DFT results

| crystal | symmetry | system | method | result |
|---|---|---|---|---|
| Cu2Cd0.25Zn0.75GeSe4 | I-42m | random-alloy phase | r2SCAN | mixing energy per atom (ΔE_mix) 1.2 meV per atom; regular solution parameter Ω 0.052 eV per shared site; density 5.57 g cm⁻³; (V − V_Vegard)/V_Vegard 0.0 % |
| Zr0.25Mo0.75Se2 | R3m | random-alloy phase | r²SCAN+rVV10 | mixing energy per atom (ΔE_mix) 63.7 meV per atom; regular solution parameter Ω 1.019 eV per shared site; total spin moment per atom 0.02 Bohr magnetons per atom; density 6.48 g cm⁻³; (V − V_Vegard)/V_Vegard -1.1 % |